| formula | method | remark | E$_{seg}$ relative to the same defect in bulk IrAl (negative = bound) [eV] |
|---|---|---|---|
| substitutional Mo–V_Al pair diffusion along the Σ3 (111)[1-10] symmetric tilt grain boundary in CsCl-type IrAl | RPBE | not checked against measurements; not relaxed in its magnetic state | -0.72 |